Simulation summary

| crystal | symmetry | system | theory | remark | isotropic ²⁹Si hyperfine coupling a [MHz] | axial ²⁹Si hyperfine coupling b (A∥ = a + 2b) [MHz] |
|---|---|---|---|---|---|---|
| silicon | - | (Zn_{Si} + Pt_{Si}) complex, charge -1, spin 1/2, about Cs symmetry, nucleus: Si with 4 Si at 2.35 to 2.36 Å, 3.92 Å from the atom with the most spin, mean of 2 alike | DD-PBE0 on HSE06 geometries | sensitive to the k-mesh; rough, as it's sensitive to the k-mesh; the isotropic part lacks core polarization | -23.0 | -3.65 |
| 4H-silicon carbide | #186 | (Ge_{Si} + B_{C}) complex, 4H polytype, charge +1, spin 1, on the hexagonal site of Si and the quasi-cubic site of C, about C1 symmetry, nucleus: Si with 3 C at 1.88 to 1.89 Å and 1 B at 1.93 Å, 1.93 Å from the atom with the most spin | PBEsol on HSE06 geometries | the ground state is unsure; the isotropic part lacks core polarization | 10.8 | 0.26 |